Simulation summary

Within r2SCAN, LaSc2In2N5 (space group C2/m) is found to have a shear modulus (Hill average) of 78.16 GPa, a Young's modulus (Hill average) of 201.7 GPa, a Poisson's ratio (Hill average) of 0.290, a longitudinal speed of sound in a polycrystal of 6.347 km/s and a transverse speed of sound in a polycrystal of 3.451 km/s.

Bi₄P₂S₃ (space group P3̄m1, no. 164) was studied in LDA, where its shear modulus (Hill average) equals 38.70 GPa, its Young's modulus (Hill average) equals 94.05 GPa, its elastic constant C11 equals 127.7 GPa, its elastic constant C12 equals 31.25 GPa and its elastic constant C13 equals 32.77 GPa.

Li₂ZnSnS₄ (space group I4̄2m, no. 121) was studied in PBEsol, where its shear modulus (Hill average) equals 18.61 GPa, its Young's modulus (Hill average) equals 49.09 GPa, its elastic constant C11 equals 63.50 GPa, its elastic constant C12 equals 46.54 GPa and its elastic constant C13 equals 33.35 GPa.

Within MACE-MPA-0 (machine-learned potential), Ru₃Sb₂ (space group P3̄m1, no. 164) is found to have a shear modulus (Hill average) of 71.80 GPa, a Young's modulus (Hill average) of 188.5 GPa, an elastic constant C11 of 284.3 GPa, an elastic constant C12 of 124.1 GPa, an elastic constant C13 of 115.5 GPa and an elastic constant C33 of 239.9 GPa.

Within MACE-MPA-0 (machine-learned potential), Ca₂Fe₃CoSi₂P₂ (space group C2, no. 5) is found to have a shear modulus (Hill average) of 78.00 GPa, a Young's modulus (Hill average) of 188.0 GPa, a highest zone-centre vibration of the computed cell of 370.2 cm⁻¹, an energy of mixing from CaCo2SiP and CaFe2SiP in the I4mm structure of -7.021 meV/atom, a Poisson's ratio (Hill average) of 0.205 and a longitudinal speed of sound in a polycrystal of 6.634 km/s.

IrPd (space group P6̄m2, no. 187) was studied in PET-OMAD-S (machine-learned potential), where its shear modulus (Hill average) equals 94.00 GPa, its Young's modulus (Hill average) equals 254.0 GPa, its elastic constant C11 equals 457.4 GPa, its elastic constant C12 equals 220.4 GPa, its elastic constant C13 equals 188.6 GPa and its elastic constant C33 equals 452.2 GPa.

Y₂HfTiN₂O₄ (space group C2, no. 5) was studied in MACE-MPA-0 (machine-learned potential), where its shear modulus (Hill average) equals 83.94 GPa, its Young's modulus (Hill average) equals 218.5 GPa, its highest zone-centre vibration of the computed cell equals 831.1 cm⁻¹, its Poisson's ratio (Hill average) equals 0.302, its longitudinal speed of sound in a polycrystal equals 6.721 km/s and its transverse speed of sound in a polycrystal equals 3.583 km/s.

Within PBEsol, Ca3PtO4 (space group I4/mmm) is found to have a shear modulus (Hill average) of 36.04 GPa, a Young's modulus (Hill average) of 98.17 GPa, an elastic constant C11 of 323.1 GPa, an elastic constant C12 of 154.9 GPa and an elastic constant C13 of 13.51 GPa.

wurtzite ZnSe (at 4 GPa) was studied in PET-OMAD-S (machine-learned potential), where its shear modulus (Hill average) equals 27.68 GPa, its Young's modulus (Hill average) equals 74.35 GPa, its elastic constant C11 equals 117.7 GPa, its elastic constant C12 equals 64.15 GPa, its elastic constant C13 equals 51.43 GPa and its elastic constant C33 equals 140.8 GPa. In experiments on ZnSe (F-43m) at ambient pressure, the shear modulus is 29.1 GPa and the Young's modulus is 70 GPa (CVD material).

Ti₂CAs (space group R3̄m, no. 166) was studied in SevenNet-0 (machine-learned potential) (remark: doubtful: it relaxed to a cell whose proportions differ from the given one's by over 8%), where its shear modulus (Hill average) equals 67.09 GPa, its Young's modulus (Hill average) equals 175.4 GPa, its energy relative to the P63/mmc structure equals 10.15 meV/atom, its Poisson's ratio (Hill average) equals 0.307, its longitudinal speed of sound in a polycrystal equals 6.555 km/s and its transverse speed of sound in a polycrystal equals 3.458 km/s.

Within PET-OMAD-S (machine-learned potential), WTi₂Pt (space group P4/mmm, no. 123) is found to have a shear modulus (Hill average) of 70.60 GPa, a Young's modulus (Hill average) of 188.7 GPa, an elastic constant C11 of 285.6 GPa, an elastic constant C12 of 136.0 GPa, an elastic constant C13 of 159.7 GPa and an elastic constant C33 of 247.7 GPa.

ZrGeS2Se2 (space group P-3m1) was studied in rVV10, where its shear modulus (Hill average) equals 17.99 GPa, its Young's modulus (Hill average) equals 46.28 GPa, its elastic constant C11 equals 111.6 GPa, its elastic constant C12 equals 35.41 GPa, its elastic constant C13 equals 11.24 GPa and its elastic constant C33 equals 38.49 GPa.

Cu₂HgBr₃I (space group P1, no. 1) was studied in PBEsol, where its shear modulus (Hill average) equals 7.95 GPa, its Young's modulus (Hill average) equals 20.95 GPa, its Poisson's ratio (Hill average) equals 0.317, its longitudinal speed of sound in a polycrystal equals 2.256 km/s, its transverse speed of sound in a polycrystal equals 1.167 km/s and its elastic Debye temperature equals 127.8 K.

Mg₇ZnSn₄ (space group P4̄3m, no. 215) was studied in SevenNet-0 (machine-learned potential), where its shear modulus (Hill average) equals 12.29 GPa, its Young's modulus (Hill average) equals 33.00 GPa, its elastic constant C11 equals 49.12 GPa, its elastic constant C12 equals 28.01 GPa, its elastic constant C44 equals 13.60 GPa and its Poisson's ratio (Hill average) equals 0.343.

Pb₆SSe₅ (space group C2/m, no. 12) was studied in PET-OMAD-S (machine-learned potential), where its shear modulus (Hill average) equals 22.52 GPa, its Young's modulus (Hill average) equals 58.43 GPa, its Poisson's ratio (Hill average) equals 0.297, its longitudinal speed of sound in a polycrystal equals 3.075 km/s, its transverse speed of sound in a polycrystal equals 1.651 km/s and its elastic Debye temperature equals 180.8 K.

BaCdCu2Zn (space group I-4m2) was studied in SevenNet-l3i5 (machine-learned potential), where its shear modulus (Hill average) equals 13.27 GPa, its Young's modulus (Hill average) equals 36.25 GPa, its elastic constant C11 equals 57.91 GPa, its elastic constant C12 equals 34.03 GPa, its elastic constant C13 equals 41.45 GPa and its elastic constant C33 equals 56.25 GPa.

Within MACE-MPA-0 (machine-learned potential), Ti₆Ru₂ZnCd₃ (space group I4mm, no. 107) (remark: doubtful: it relaxed to a cell whose proportions differ from the given one's by over 8%) is found to have a shear modulus (Hill average) of 40.61 GPa, a Young's modulus (Hill average) of 108.0 GPa, a highest zone-centre vibration of the computed cell of 245.9 cm⁻¹, an energy of mixing from Ti3RuZn2 and Ti3RuCd2 in the P4/mmm structure of 20.86 meV/atom, a Poisson's ratio (Hill average) of 0.330 and a longitudinal speed of sound in a polycrystal of 4.704 km/s.

TiTa2Mo5 (space group I4/mmm) was studied in PBEsol, where its shear modulus (Hill average) equals 79.21 GPa, its Young's modulus (Hill average) equals 214.0 GPa, its elastic constant C11 equals 390.7 GPa, its elastic constant C12 equals 162.3 GPa, its elastic constant C13 equals 164.8 GPa and its elastic constant C33 equals 389.1 GPa.

Within LC-ωPBE, Cs₃NaW₂O₈ (space group P3̄m1, no. 164) is found to have a shear modulus (Hill average) of 9.71 GPa, a Young's modulus (Hill average) of 25.55 GPa, an elastic constant C11 of 39.09 GPa, an elastic constant C12 of 20.64 GPa, an elastic constant C13 of 6.21 GPa and an elastic constant C33 of 63.99 GPa.

Within LDA, BaCuSb (space group P-6m2) is found to have a shear modulus (Hill average) of 32.78 GPa, a Young's modulus (Hill average) of 82.26 GPa, an elastic constant C11 of 112.9 GPa, an elastic constant C12 of 44.99 GPa, an elastic constant C13 of 27.89 GPa and an elastic constant C33 of 84.82 GPa.

Within PBE0-1/3+SOC, BaRa₂PbF₈ (space group P4/mmm, no. 123) is found to have a shear modulus (Hill average) of 23.81 GPa, a Young's modulus (Hill average) of 63.06 GPa, a highest zone-centre vibration of the computed cell of 319.8 cm⁻¹, an energy of mixing from BaRa3F8 and BaPb3F8 in the Pm-3m structure of 8.946 meV/atom, a Poisson's ratio (Hill average) of 0.324 and a longitudinal speed of sound in a polycrystal of 3.735 km/s.

Within rVV10, ZrTe₂Se (space group P2₁/m, no. 11) is found to have a shear modulus (Hill average) of 21.49 GPa, a Young's modulus (Hill average) of 54.28 GPa and a Poisson's ratio (Hill average) of 0.263.

MgSi₂ (space group R3̄m, no. 166) was studied in PET-OMAD-S (machine-learned potential), where its shear modulus (Hill average) equals 43.84 GPa, its Young's modulus (Hill average) equals 108.2 GPa, its elastic constant C11 equals 144.3 GPa, its elastic constant C12 equals 43.88 GPa, its elastic constant C13 equals 32.47 GPa and its elastic constant C33 equals 110.7 GPa.

Within PBEsol, Cd₂GeSe₄ (space group I4̄, no. 82) is found to have a shear modulus (Hill average) of 17.45 GPa, a Young's modulus (Hill average) of 44.81 GPa, an elastic constant C11 of 54.80 GPa, an elastic constant C12 of 35.27 GPa and an elastic constant C13 of 24.50 GPa.